DFT results

crystal  space group  method  result
trigonal ordered Ga₀.₅Al₀.₅N  P3m1  PBE+D3(BJ)  calculated band gap 2.42 eV
orthorhombic InGa₂P₂As  Imm2  GFN1-xTB (tight binding)  bulk modulus 68 GPa